First-principles data

hcp Cu [P63/mmc], (11-20) surface, 6.4 Å film by GGA-PBEsol => theoretical E_gap 0.0 eV [experiment: bulk Cu (phase not stated): band gap = 0 eV (a metal, no gap)]
rhombohedral GeBiSbTe4 [R3m], 2D form, N = 2 layers by r2SCAN+rVV10 => theoretical E_gap 0.6 eV [experiment: bulk GeBiSbTe4 (trigonal, R-3m): band gap = 0.2 eV]
trigonal WMoSeTeS2 [P3m1] by rev-vdW-DF2 => theoretical E_gap 0.6 eV
monoclinic YTaO4 [P2_1], (100) surface plane, film thickness 10.2 Å by HSE06@PBE => theoretical E_gap 4.8 eV [experiment: bulk YTaO4 (phase not stated): optical gap = 5.0 eV (luminescence excitation spectrum)]